Calculated properties

Q: What does MACE-MPA-0 (machine-learned potential) give for Hg₃Cd₃SeTe₅ [Cm]?
A: The shear modulus (Hill average) is 13.00 GPa, the Young's modulus (Hill average) is 34.70 GPa and the Poisson's ratio (Hill average) is 0.335.

Task: estimate the SevenNet-0 (machine-learned potential) result for Na7Ag5Sb4O16 [P2].
Answer: shear modulus (Hill average) 25.11 GPa, Young's modulus (Hill average) 65.16 GPa, highest zone-centre vibration of the computed cell 585.8 cm⁻¹, Poisson's ratio (Hill average) 0.297, longitudinal speed of sound in a polycrystal 4.001 km/s and transverse speed of sound in a polycrystal 2.149 km/s

Q: What does PET-MAD-S 1.6 (machine-learned potential) give for AlCu₂IrSc₄ [R3̄m]?
A: The shear modulus (Hill average) is 44.11 GPa, the Young's modulus (Hill average) is 113.7 GPa, the elastic constant C11 is 150.3 GPa, the elastic constant C12 is 68.52 GPa, the elastic constant C13 is 48.72 GPa and the elastic constant C33 is 177.5 GPa.

Q: What does PET-OMat-S (machine-learned potential) give for InZn₂Hf₃ [P4/mmm]?
A: The shear modulus (Hill average) is 41.79 GPa, the Young's modulus (Hill average) is 110.3 GPa, the elastic constant C11 is 138.9 GPa, the elastic constant C12 is 87.38 GPa, the elastic constant C13 is 83.48 GPa and the elastic constant C33 is 132.5 GPa.

Q: What does MACE-MPA-0 (machine-learned potential) give for Rh₂OsFeLa₄Si₈ [Cm]?
A: The shear modulus (Hill average) is 68.82 GPa, the Young's modulus (Hill average) is 170.0 GPa, the highest zone-centre vibration of the computed cell is 353.1 cm⁻¹, the energy of mixing from La2FeRhSi4 and La2OsRhSi4 in the Amm2 structure is 0.631 meV/atom, the Poisson's ratio (Hill average) is 0.235 and the longitudinal speed of sound in a polycrystal is 5.418 km/s.

Q: What does PET-OMat-S (machine-learned potential) give for ordered K₂LiAs₀.₅Sb₀.₅ [Amm2]?
A: The shear modulus (Hill average) is 9.17 GPa, the Young's modulus (Hill average) is 22.88 GPa, the highest zone-centre vibration of the computed cell is 457.2 cm⁻¹, the Poisson's ratio (Hill average) is 0.248, the longitudinal speed of sound in a polycrystal is 3.477 km/s and the transverse speed of sound in a polycrystal is 2.013 km/s.

Q: What does MACE-MPA-0 (machine-learned potential) give for VAu8 [I4/mmm] (remark: not the ground state)?
A: The shear modulus (Hill average) is 25.41 GPa, the Young's modulus (Hill average) is 71.59 GPa, the elastic constant C11 is 159.2 GPa, the elastic constant C12 is 109.0 GPa, the elastic constant C13 is 122.3 GPa and the elastic constant C33 is 149.9 GPa.

Task: estimate the DFT (LDA) result for In2Po5 [C2/m].
Answer: shear modulus (Hill average) 12.57 GPa, Young's modulus (Hill average) 32.40 GPa and Poisson's ratio (Hill average) 0.289

Task: estimate the MACE-MPA-0 (machine-learned potential) result for aluminium tantalate (AlTaO₄) [P2/c].
Answer: shear modulus (Hill average) 93.83 GPa, Young's modulus (Hill average) 243.0 GPa, Poisson's ratio (Hill average) 0.295, longitudinal speed of sound in a polycrystal 6.661 km/s, transverse speed of sound in a polycrystal 3.592 km/s and elastic Debye temperature 547.8 K

Task: estimate the PET-OMAD-S (machine-learned potential) result for ordered TiTa₀.₅Nb₀.₅Se₄ [Cm].
Answer: shear modulus (Hill average) 28.25 GPa, Young's modulus (Hill average) 70.69 GPa, highest zone-centre vibration of the computed cell 275.8 cm⁻¹, energy of mixing from TiNbSe4 and TiTaSe4 in the C2/m structure -0.354 meV/atom, Poisson's ratio (Hill average) 0.251 and longitudinal speed of sound in a polycrystal 3.842 km/s

Task: estimate the MACE-MPA-0 (machine-learned potential) result for GaIr₂Ti₈ [C2/m].
Answer: shear modulus (Hill average) 44.65 GPa, Young's modulus (Hill average) 121.0 GPa, Poisson's ratio (Hill average) 0.355, longitudinal speed of sound in a polycrystal 4.984 km/s, transverse speed of sound in a polycrystal 2.362 km/s and elastic Debye temperature 315.4 K

Task: estimate the PET-OMat-S (machine-learned potential) result for Sn₆Co₄Y [I4̄2m].
Answer: shear modulus (Hill average) 51.85 GPa, Young's modulus (Hill average) 132.9 GPa, elastic constant C11 184.5 GPa, elastic constant C12 50.12 GPa, elastic constant C13 59.66 GPa and elastic constant C33 205.1 GPa

Q: What does PET-OMAD-S (machine-learned potential) give for ordered Sn₀.₆Ge₀.₄ [Imma]?
A: The shear modulus (Hill average) is 20.78 GPa, the Young's modulus (Hill average) is 54.26 GPa, the highest zone-centre vibration of the computed cell is 227.1 cm⁻¹, the Poisson's ratio (Hill average) is 0.305, the Vickers hardness (empirical estimate) is 3.138 GPa and the longitudinal speed of sound in a polycrystal is 3.641 km/s.

Task: estimate the MACE-MPA-0 (machine-learned potential) result for KTlInTiCl6 [R3].
Answer: shear modulus (Hill average) 5.26 GPa, Young's modulus (Hill average) 14.39 GPa, highest zone-centre vibration of the computed cell 248.7 cm⁻¹, energy of mixing from Tl2InTiCl6 and K2InTiCl6 in the R-3 structure 0.999 meV/atom, Poisson's ratio (Hill average) 0.368 and longitudinal speed of sound in a polycrystal 2.755 km/s

Task: estimate the PET-MAD-S 1.6+D3(BJ) (machine-learned potential) result for GaCuBe₂S₄ [I4̄2m].
Answer: shear modulus (Hill average) 47.89 GPa, Young's modulus (Hill average) 122.3 GPa, elastic constant C11 131.5 GPa, elastic constant C12 68.15 GPa, elastic constant C13 72.21 GPa and elastic constant C33 136.0 GPa

Task: estimate the GFN1-xTB (tight binding) result for Bi₈Te₃ [R3̄m].
Answer: shear modulus (Hill average) 29.43 GPa, Young's modulus (Hill average) 77.37 GPa, elastic constant C11 107.1 GPa, elastic constant C12 43.64 GPa, elastic constant C13 60.38 GPa and elastic constant C33 83.59 GPa

Task: estimate the MACE-MPA-0 (machine-learned potential) result for PtPd₃P₂Te₆ [P3̄m1].
Answer: shear modulus (Hill average) 17.87 GPa, Young's modulus (Hill average) 47.00 GPa, elastic constant C11 94.88 GPa, elastic constant C12 55.69 GPa, elastic constant C13 24.44 GPa and elastic constant C33 39.48 GPa

Task: estimate the MACE-MPA-0+D3(BJ) (machine-learned potential) result for CrScSr₃O₆ [R3̄c] (remark: not the ground state).
Answer: shear modulus (Hill average) 64.88 GPa, Young's modulus (Hill average) 163.1 GPa, elastic constant C11 191.1 GPa, elastic constant C12 72.22 GPa, elastic constant C13 51.49 GPa and elastic constant C33 279.0 GPa

Task: estimate the MACE-MPA-0 (machine-learned potential) result for hafnium germanate (HfGeO₄) [I4₁/amd].
Answer: shear modulus (Hill average) 76.84 GPa, Young's modulus (Hill average) 204.2 GPa, elastic constant C11 337.7 GPa, elastic constant C12 81.29 GPa, elastic constant C13 137.8 GPa and elastic constant C33 429.7 GPa

Q: What does PET-OMat-S (machine-learned potential) give for MnZrGe [I4/mmm]?
A: The shear modulus (Hill average) is 72.04 GPa, the Young's modulus (Hill average) is 181.4 GPa, the elastic constant C11 is 177.0 GPa, the elastic constant C12 is 118.8 GPa, the elastic constant C13 is 80.93 GPa and the elastic constant C33 is 213.5 GPa.

Task: estimate the PET-OMat-S (machine-learned potential) result for Pt₃NiPd₈Co₄ [R3m].
Answer: shear modulus (Hill average) 66.97 GPa, Young's modulus (Hill average) 178.4 GPa, elastic constant C11 283.3 GPa, elastic constant C12 133.6 GPa, elastic constant C13 114.2 GPa and elastic constant C33 301.5 GPa

Q: What does DFT-r2SCAN give for CsGaBiH [P3m1]?
A: The shear modulus (Hill average) is 13.66 GPa, the Young's modulus (Hill average) is 34.31 GPa, the elastic constant C11 is 54.84 GPa, the elastic constant C12 is 16.88 GPa, the elastic constant C13 is 11.95 GPa and the elastic constant C33 is 29.93 GPa.

Q: What does DFT-r2SCAN give for ordered In₀.₅Al₀.₅S [P1̄]?
A: The shear modulus (Hill average) is 10.32 GPa, the Young's modulus (Hill average) is 26.81 GPa, the Poisson's ratio (Hill average) is 0.299, the longitudinal speed of sound in a polycrystal is 3.231 km/s, the transverse speed of sound in a polycrystal is 1.729 km/s and the elastic Debye temperature is 197.2 K.

Task: estimate the SevenNet-0 (machine-learned potential) result for BiIn₂SbO₈ [Immm].
Answer: shear modulus (Hill average) 56.21 GPa, Young's modulus (Hill average) 148.3 GPa, highest zone-centre vibration of the computed cell 650.4 cm⁻¹, energy of mixing from InBiO4 and InSbO4 in the Cmmm structure 8.313 meV/atom, Poisson's ratio (Hill average) 0.319 and longitudinal speed of sound in a polycrystal 5.472 km/s